r2SCAN predicts that trigonal TiOF2 (P3_121) has a static εr of 28.4.